Computed values

* Na2LiTaSSe3 (Cm): SG4 (remark: doubtful: it includes the strain energy of another functional's geometry) ΔH_mix relative to Li3TaSSe3 (R3m) and Na3TaSSe3 (R3m) -4.311 meV per atom
* NaLi2TaSSe3 (Cm): SCAN (remark: doubtful: it includes the strain energy of another functional's geometry) ΔH_mix relative to Li3TaSSe3 (R3m) and Na3TaSSe3 (R3m) -3.002 meV per atom